Simulation summary

Q: What does r2SCAN meta-GGA give for an In atom (bonded to 4 O; to 5 O without the defect; 3.97 Å from the defect) at an O vacancy holding two H (charge +2; as one H on metal and a hydroxyl; the missing O was bonded to 2 Ga and 1 Zn; nearest metals Ga at 1.8 Å, Zn at 1.9 Å, Ga at 2.4 Å, In at 2.8 Å and Zn at 3.6 Å) in amorphous InGaZnO4 (cooled at 270 K/ps) (remark: such values missed their lab check, which had only other elements; a learned potential made the glass; includes a lasting rearrangement of the glass)?
A: The ¹¹⁵In NQCC (C_Q) is -276 MHz and the ηQ is 0.81.

Task: estimate the HSE06 on r²SCAN geometries result for an In atom (bonded to 7 O; to 6 O without the defect; 3.46 Å from the defect) at an O vacancy holding two H (charge 0; as two H on metals; the missing O was bonded to 4 In; nearest metals In at 2.1 Å, In at 2.2 Å, In at 2.6 Å, In at 2.6 Å and In at 3.5 Å) in a-In-Ga-O (cation ratio In:Ga = 2:1) (remark: such values missed their lab check, which had only other elements; a learned potential made the glass).
Answer: ¹¹⁵In NQCC (C_Q) -147 MHz

Task: estimate the r2SCAN meta-GGA result for an In atom (bonded to 7 O; to 6 O without the defect; 2.88 Å from the defect) at interstitial H (charge -1; as a hydroxyl; nearest metals In at 2.4 Å, In at 2.5 Å, In at 2.8 Å, In at 2.9 Å and In at 2.9 Å) in amorphous In-Ga-Zn oxide (In:Ga:Zn = 4:1:1) (remark: such values missed their lab check, which had only other elements; a learned potential made the glass; it may ionize in a larger cell; metals trap two of the electrons, and in HSE06 such forms are almost never as stable as charge +1; includes a lasting rearrangement of the glass).
Answer: ¹¹⁵In NQCC (C_Q) 204 MHz and ηQ 0.73

Q: What does HSE06 on r²SCAN geometries give for an In atom (neighbours O at 2.06, 2.12, 2.18, 2.31 and 2.63 Å; H at 1.76 Å; nearest metal Ga at 3.12 Å; 1.76 Å from the defect) at an O vacancy holding two H (charge +2; as one H on metal and a hydroxyl; the missing O was bonded to 2 In, 1 Ga and 1 Zn; nearest metals Zn at 2.0 Å, Ga at 2.1 Å, In at 2.5 Å, In at 2.9 Å and Ga at 3.2 Å) in amorphous In-Ga-Zn oxide (In:Ga:Zn = 1:2:1) (remark: such values missed their lab check, which had only other elements; a learned potential made the glass)?
A: The ¹¹⁵In NQCC (C_Q) is -362 MHz and the ηQ is 0.49.

Q: What does r2SCAN meta-GGA give for an In atom (bonded to 7 O; to 6 O without the defect; 3.15 Å from the defect) at an O vacancy holding one H (charge +1; as H on metal; the missing O was bonded to 2 In and 2 Ga; nearest metals In at 2.2 Å, Ga at 2.4 Å, Ga at 2.4 Å, In at 2.8 Å and Ga at 3.4 Å) in a-In-Ga-O (cation ratio In:Ga = 1:1) (remark: such values missed their lab check, which had only other elements; a learned potential made the glass)?
A: The ¹¹⁵In NQCC (C_Q) is -229 MHz and the ηQ is 0.54.

Task: estimate the r2SCAN meta-GGA result for an In atom (bonded to 6 O; 3.76 Å from the defect) at interstitial H (charge -1; as H on metal; nearest metals Zn at 1.7 Å, In at 2.0 Å, In at 3.0 Å, Zn at 3.1 Å and In at 3.5 Å) in amorphous In-Ga-Zn oxide (In:Ga:Zn = 5:1:3) (remark: such values missed their lab check, which had only other elements; a learned potential made the glass; usually not the lowest form at this charge).
Answer: ¹¹⁵In NQCC (C_Q) 217 MHz and ηQ 0.84

Task: estimate the HSE06 on r²SCAN geometries result for an In atom (bonded to 4 O; 3.94 Å from the defect) at an O vacancy holding one H (charge +1; as H on metal; the missing O was bonded to 4 In and 1 Zn; nearest metals Zn at 1.9 Å, In at 2.4 Å, In at 2.6 Å, In at 2.8 Å and In at 2.8 Å) in a-In-Zn-O (cation ratio In:Zn = 5:1) (remark: such values missed their lab check, which had only other elements; a learned potential made the glass).
Answer: ¹¹⁵In NQCC (C_Q) 332 MHz

Q: What does r²SCAN with semicore states give for an In atom (bonded to 6 O at 2.06 to 2.44 Å) in non-crystalline In–Ga–Zn oxide with [In]:[Ga]:[Zn] = 4:2:3 (defect-free, melt-quenched sample 5) (remark: such values missed their lab check, which had only other elements; a learned potential made the glass; the sign means little, as η is near 1)?
A: The ¹¹⁵In NQCC (C_Q) is -328 MHz.

Task: estimate the LAK on r²SCAN geometries result for an In atom (bonded to 5 O; to 6 O without the defect; 3.98 Å from the defect) at interstitial H (charge +1; as a hydroxyl; nearest metals Zn at 2.4 Å, Zn at 2.5 Å, Zn at 2.5 Å, Zn at 2.5 Å and In at 2.6 Å) in a-In-Zn-O (cation ratio In:Zn = 1:3) (remark: such values missed their lab check, which had only other elements; a learned potential made the glass).
Answer: ¹¹⁵In NQCC (C_Q) 271 MHz

Q: What does r²SCAN with semicore states give for an In atom (bonded to 5 O at 2.06 to 2.27 Å) in amorphous In2O3 (defect-free, quenched sample 3) (remark: such values missed their lab check, which had only other elements; a learned potential made the glass)?
A: The ¹¹⁵In NQCC (C_Q) is -182 MHz.

Q: What does LAK on r²SCAN geometries give for an In atom (bonded to 5 O at 2.06 to 2.24 Å) in amorphous In-Ga-Zn oxide (In:Ga:Zn = 3:1:2) (defect-free, quenched sample 3) (remark: such values missed their lab check, which had only other elements; a learned potential made the glass)?
A: The ¹¹⁵In NQCC (C_Q) is 267 MHz.

Task: estimate the r2SCAN meta-GGA result for an In atom (bonded to 6 O; 3.38 Å from the defect) at an O vacancy holding two H (charge 0; as two H on metals; the missing O was bonded to 1 In and 3 Zn; nearest metals Zn at 1.9 Å, Zn at 2.1 Å, In at 2.1 Å, Zn at 2.8 Å and Zn at 3.3 Å) in non-crystalline In–Ga–Zn oxide with [In]:[Ga]:[Zn] = 3:1:1 (remark: such values missed their lab check, which had only other elements; a learned potential made the glass).
Answer: ¹¹⁵In NQCC (C_Q) 173 MHz and ηQ 0.52

Task: estimate the r2SCAN meta-GGA result for an In atom (bonded to 6 O at 2.10 to 2.25 Å) in amorphous In-Ga oxide (In:Ga = 3:1) (defect-free, quenched sample 3) (remark: such values missed their lab check, which had only other elements; a learned potential made the glass).
Answer: ¹¹⁵In NQCC (C_Q) 134 MHz and ηQ 0.52

Q: What does LAK on r²SCAN geometries give for an In atom (bonded to 4 O; to 5 O without the defect; 2.30 Å from the defect) at an O vacancy (charge +2; the missing O was bonded to 3 In; nearest metals In at 2.1 Å, In at 2.3 Å, In at 2.5 Å, In at 2.9 Å and In at 3.4 Å) in non-crystalline In–Ga–Zn oxide with [In]:[Ga]:[Zn] = 10:1:1 (remark: such values missed their lab check, which had only other elements; a learned potential made the glass)?
A: The ¹¹⁵In NQCC (C_Q) is 208 MHz.

Q: What does r2SCAN meta-GGA give for an In atom (bonded to 5 O; 3.80 Å from the defect) at an O vacancy (charge +2; the missing O was bonded to 1 In and 3 Zn; nearest metals Zn at 2.3 Å, Zn at 2.3 Å, Zn at 2.5 Å, In at 2.5 Å and Zn at 3.0 Å) in a-In-Zn-O (cation ratio In:Zn = 1:1) (remark: such values missed their lab check, which had only other elements; a learned potential made the glass)?
A: The ¹¹⁵In NQCC (C_Q) is -259 MHz and the ηQ is 0.49.

Task: estimate the LAK on r²SCAN geometries result for an In atom (bonded to 5 O and 1 H; to 6 O without the defect; 2.16 Å from the defect) at an O vacancy holding two H (charge 0; as two H on metals; the missing O was bonded to 2 In, 1 Ga and 1 Zn; nearest metals Zn at 1.9 Å, In at 2.2 Å, Ga at 2.3 Å, In at 2.6 Å and Zn at 3.1 Å) in non-crystalline In–Ga–Zn oxide with [In]:[Ga]:[Zn] = 2:1:2 (remark: such values missed their lab check, which had only other elements; a learned potential made the glass; includes a lasting rearrangement of the glass).
Answer: ¹¹⁵In NQCC (C_Q) -220 MHz